Computed values

Br4Cl2Pb3 (space group P-3m1), cell parameters taken from Sn3Cl2Br4 by HSE12s → calculated direct band gap 3.512 eV, median of the optical transition energies 6.497 eV
Cd3MgS6Zn2 (space group P3m1) by PBEsol → effective mass of electrons 0.16 m0
AgAlMg2Te4 (space group I-42m), -1.5% isotropic strain within the (100) plane by HSE06 → effective mass of electrons 0.17 m0
B6Rh21Sn2 (space group Fm-3m) by r²SCAN → E_f -0.29 eV per atom
BRhRuTi (space group F-43m) by PBEsol → E_f -0.37 eV per atom
Ag2AsBiCs4 (space group Amm2) by mTASK → calculated direct band gap 2.318 eV
Sc3BiO (space group Pm-3m) by PBEsol → lowest ω_opt(Γ) (< 0 if imaginary) 131.3 cm^-1
AlCa4GaIr2Pt2 (space group C2) by MACE-MPA-0 (machine-learned potential) → shear modulus (VRH average) 37.76 GPa, isotropic Young's modulus in the Voigt–Reuss–Hill (VRH) scheme 98.11 GPa, ν_H 0.299, speed of sound (longitudinal, polycrystalline) 4.034 km/s, transverse elastic wave velocity in the polycrystal 2.160 km/s, Debye temperature from elastic wave velocities 259.7 K
PbCdSn2S4 (space group P2/m) by PBEsol → shear modulus (VRH average) 27.48 GPa, isotropic Young's modulus in the Voigt–Reuss–Hill (VRH) scheme 72.19 GPa, ν_H 0.313, speed of sound (longitudinal, polycrystalline) 4.064 km/s, transverse elastic wave velocity in the polycrystal 2.119 km/s, Debye temperature from elastic wave velocities 247.4 K
AlGaP2Se4Te4 (space group P1), uniaxially strained by -0.5% along [100] by MACE-MPA-0 (machine-learned potential) → mean atomic volume 31.4 Å³/atom
CdHg4Se3Te2 (space group Cm) by PBEsol → mean atomic volume 30.9 Å³/atom
chromium sulfide chloride (space group P3m1), at p = 6 GPa by HSE06 → maximum site-projected spin moment 2.795 μB
O6PbTeTi (space group P-6c2) by PBEsol → calculated direct band gap 1.387 eV
TaW3S8 (space group Imm2), at 3 GPa by rev-vdW-DF2 → mean atomic volume 17.2 Å³/atom
Co4RuSi5 (space group P4/m) by PBEsol → E_f -0.54 eV per atom
BiCo2GaNb2 (space group I-42d) by MACE-MPA-0 (machine-learned potential) → B_0 173 GPa
Zn5CuSiO8 (space group Immm) by PBEsol (remark: doubtful: two programs disagree under PBEsol) → maximum site-projected spin moment 0.489 μB
perovskite-type Mn4C (space group Pm-3m), +2.4% uniaxial strain along [001] by PBEsol (remark: doubtful: the run may have ended in a false, metastable or unconverged electronic or spin state) → E_MAE (easy axis > 0) -0.006 meV/atom, MAE density (easy axis if positive) -0.090 MJ/m³
As2B4InP3 (space group R3m) by rev-vdW-DF2 → near-Fermi-level density of states (DOS, window half-width ≈ 0.2 eV) 0.188 states/eV per atom
CsLi3Se12Ta4 (space group Im-3) by rSCAN (remark: doubtful: the gap is so narrow that the bands may be crossed or inverted) → calculated energy gap 0.09 eV
HgIn4P4Se (space group R3m) by PET-OMat-S (machine-learned potential) → B_0 55 GPa
O11Sc2Si4 (space group P-1) by vdW-DF2 (remark: doubtful: it includes the strain energy of another functional's geometry) → E_f -3.07 eV per atom
Be2Hg2SeTe3 (space group P3m1), +1.6% isotropic strain within the (10-10) plane by HSEsol → calculated direct band gap 0.170 eV
Ba3Hf2O9Sn (space group P4/mmm), at p = 1.5 GPa by mBJ → effective mass of electrons 0.50 m0